compound, symmetry, case, functional, remark, result
hexagonal Ti2SnN, "P6_3/mmc, No. 194", "neutral titanium-site vacancy (V(Ti)), 32 atoms/cell", AM05, -, electronic DOS in a window of about ±0.4 eV centered on the Fermi energy 0.637 states/eV per atom
Mg6ZnGa, Amm2, "Cd substituting for Ga, 1 in 8", BEEF-vdW, -, electronic DOS in a window of about ±0.4 eV centered on the Fermi energy 0.378 states/eV per atom
cubic Ca6Mg2O, "Fm-3m, No. 225", "chlorine substitutional on oxygen (Cl(O)), 1 of 4 replaced", r²SCAN+rVV10, -, electronic DOS in a window of about ±0.4 eV centered on the Fermi energy 0.742 states/eV per atom
cubic FeNbF6, "Fm-3m, No. 225", -, r²SCAN, "doubtful: the run may have ended in a false, metastable or unconverged electronic or spin state", electronic DOS in a window of about ±0.4 eV centered on the Fermi energy 0.567 states/eV per atom; spin polarisation near the Fermi level -100 %
Ba7Al13, P-3m1, -, N12, -, electronic DOS in a window of about ±0.4 eV centered on the Fermi energy 0.480 states/eV per atom
rhombohedral TiTa4, "R-3m, No. 166", -, mTASK, -, electronic DOS in a window of about ±0.4 eV centered on the Fermi energy 1.298 states/eV per atom
trigonal FeSeF, "P3m1, No. 156", -, rev-vdW-DF2, -, electronic DOS in a window of about ±0.4 eV centered on the Fermi energy 0.944 states/eV per atom; spin polarisation near the Fermi level -32.76 %; largest on-site spin moment 2.761 μ_B
tetragonal MgPd2Ag, "P4/mmm, No. 123", "neutral magnesium-site vacancy (V(Mg)), 32 atoms/cell", r²SCAN, -, electronic DOS in a window of about ±0.4 eV centered on the Fermi energy 0.348 states/eV per atom
monoclinic Hf3PTe3, "P2_1/m, No. 11", "neutral tellurium-site vacancy (V(Te)) (3-fold site), 28 atoms/cell", PBEsol, -, electronic DOS in a window of about ±0.4 eV centered on the Fermi energy 0.432 states/eV per atom
tetragonal CaLaCo4P4, "P4/mmm, No. 123", "neutral interstitial boron atom (B(i)), 40 atoms/cell", GAM, -, electronic DOS in a window of about ±0.4 eV centered on the Fermi energy 0.627 states/eV per atom; spin polarisation near the Fermi level 0.24 %; net magnetic moment of the simulation cell (spin only) 11.17 μ_B; largest on-site spin moment 0.738 μ_B
orthorhombic Ti5Ru6Al, "Immm, No. 71", "neutral titanium-on-ruthenium antisite defect (Ti(Ru)) (next to 2 Al and 6 Ti), 24 atoms/cell", HISS, "doubtful: the average over energy may be far from the value at the Fermi level itself, and can even change the other way", electronic DOS in a window of about ±0.4 eV centered on the Fermi energy 0.245 states/eV per atom
1T-HfTe2, P-3m1, -, rev-vdW-DF2, -, electronic DOS in a window of about ±0.4 eV centered on the Fermi energy 0.283 states/eV per atom